First-principles data

* Al4Se3S (space group Cm): r2SCAN+D3(BJ) formation energy from the elements -0.9 eV per atom
* In₂AlN₃ (space group P3m1, No. 156), under 5 GPa pressure: r²SCAN mean atomic volume 13 Å³ per atom
* Rb₂NaAuO (space group P4/mmm, No. 123), fixed K₂NaAuO cell: HSE06 calculated energy band gap 1.4 eV
* Mg₃Zr₂ (space group R3̄m, No. 166), +3% equibiaxial strain in (0001): HSE06 lowest q = 0 optical phonon frequency ν_opt (minus sign if imaginary) 65.70 1/cm
* Co₂RuSi₂ (space group Fmmm, No. 69): r²SCAN cell length a 4.919 angstrom, b-axis lattice constant 4.921 angstrom, unit cell dimension c 10.00 angstrom, theoretical density 7.548 g/cc, mean nearest-neighbour (NN) spacing 2.301 angstrom, average distance from Ru to its 16 nearest neighbors 2.882 angstrom
* Mg₂LiNi (space group P4/mmm, No. 123): LDA density of electronic states g(E) within roughly 0.2 eV on either side of the Fermi level 0.554 states/eV per atom
* Cd₅SSe₄ (space group I4/mmm, No. 139): r²SCAN (remark: doubtful: the gap is so narrow that the bands may be crossed or inverted) calculated energy band gap 0.1 eV
* NaLi₂BiI₆ (space group R3, No. 146), -1.5% equibiaxial strain in (0001): DD-RSH-CAM+SOC calculated direct band gap 2.917 eV